Calculated properties

We ran DFT (r2SCAN) on the complex formed by an interstitial lithium atom and carbon substituting for silicon in low quartz (silica) (charge +1, C2 symmetry, local vibrational mode: the highest of 3, in a phonon gap) (remark: its lab check passed, but had no case like this) and found that its harmonic wavenumber ν̃ is 984 cm⁻¹ and its harmonic LVM frequency (defect carbon as ¹³C instead of ¹²C) is 968 cm⁻¹. We ran rev-vdW-DF2 on the band of the umbrella of SiH3 bonded to Si (one mode per cell) at the reacting site after the step Si2H6(g) → Si2H5* + H* (at an adatom and the nearest rest atom (bare Si and bare Si)) on clean Si(111)-2×2 with adatoms (1.5 nm² surface cell) (remark: the product may have lower forms) and found that its band position (harmonic approximation) is 837 cm⁻¹. When the band of the bend of OH bonded to two Hf (the higher in wavenumber of 2 such; 3 modes per cell) on OH-covered monoclinic HfO2(-111) (2.3 terminal OH nm⁻², 2.3 bridging OH nm⁻², 2.3 H2O nm⁻²) (1.3 nm² surface cell) is calculated with r²SCAN+rVV10 (remark: such values missed their lab check in r2SCAN+rVV10), the intensity-weighted average harmonic wavenumber is 925 cm⁻¹ and the harmonic freq. (deuterated, H → D) is 675 cm⁻¹. When the complex formed by an interstitial hydrogen atom and chlorine substituting for oxygen in alpha-alumina (R-3c) (charge 0, C1 symmetry, local vibrational mode: the 3rd highest of 3, a bend or wag of H across its bonds to Al and Al) is calculated with HSE06 at r²SCAN's lattice, the harmonic mode frequency ω (80-site supercell, Brillouin zone sampled at one point) is 1307 cm⁻¹. We ran r²SCAN+rVV10 on a loss peak (mostly the scissor of NH2 bonded to Si) in the infrared difference spectrum (after less before, reacting groups only, field normal to the surface, 20 cm-1 line width) of the step N-MoF5* + N2H4 → N-MoF4(NHNH2)* + HF (earlier: MoF6 binds at N-H and loses F as HF; one surface proton had also moved) on NH2/NH-terminated β-Si3N4(0001) (6.0 NH2 nm⁻², 6.0 NH nm⁻²) (1.5 nm² surface cell) (remark: such values missed their lab check in r2SCAN+rVV10; the product may have lower forms) and found that its band position (harmonic approximation) is 1554 cm⁻¹. We ran RPBE at r²SCAN's lattice on Al on Ga's site next to interstitial H in wurtzite GaN (P63mc) (charge +1, Cs symmetry, local vibrational mode: the highest of 6, mainly a stretch of N-H) and found that its harmonic wavenumber ν̃ is 3516 cm⁻¹. When the complex formed by an interstitial nitrogen atom and an interstitial hydrogen atom in 4H-silicon carbide (4H polytype, charge 0, Cs symmetry, local vibrational mode: the highest of 8, mainly a stretch of C-H) is calculated with RPBE at r²SCAN's lattice, the harmonic wavenumber ν̃ is 2863 cm⁻¹. We ran DFT (r2SCAN) on the complex formed by an interstitial hydrogen atom and a silicon vacancy defect in disilicon dinitride oxide (Cmc21) (charge -3, C1 symmetry, local vibrational mode: the only one, mainly a stretch of O-H) (remark: rough, as the stretch pulls hard on its neighbours) and found that its harmonic wavenumber ν̃ is 3142 cm⁻¹, its wavenumber ν̃ in the harmonic approximation for ²H on the defect's H site is 2296 cm⁻¹ and its ¹⁸O-labelled mode wavenumber in the harmonic approximation (label replacing one ¹⁶O at 1.00 Å from the H of the defect) is 3130 cm⁻¹.